First-principles data

Compound, Symmetry, Case, Method, Remark, Result
MoRe3S4Te4, R3m, "P substituting for S (next to 3 Re), 1 in 8", PBE, doubtful, electronic density of states near the Fermi level (within about 0.4 eV) 0.350 states/eV per atom
L10 AgAu, P4/mmm, -, RPBE, -, electronic density of states near the Fermi level (within about 0.4 eV) 0.283 states/eV per atom; Voigt–Reuss–Hill shear modulus 24.37 GPa; E_Hill 67.11 GPa; mixing energy relative to Au and Ag in the Fm-3m structure -57.23 meV/atom